* diamond cubic Si, interstitial Y atom, charge 0, spin 3/2, about Td symmetry, nucleus: Si with 4 Si at 2.33 to 2.50 Å and 1 Y at 2.84 Å, 2.84 Å from the atom with the most spin, mean of 6 alike: r2SCAN on HSE06 geometries (remark: the ground state is unsure; probably depends on the cell's size; the isotropic part lacks core polarization) isotropic ²⁹Si hyperfine coupling a -1.44 MHz, axial ²⁹Si hyperfine coupling b (A∥ = a + 2b) -2.83 MHz